{"formula": "S substituting for Ru at the Σ3 (111)[1-10] symmetric tilt grain boundary in CsCl-type RuAl", "case": "one solute atom per 0.62 nm²", "xc": "RPBE", "remark": "not checked against measurements", "segregation energy from a substitutional site in bulk RuAl (negative if bound) (most stable site) [eV]": -1.17}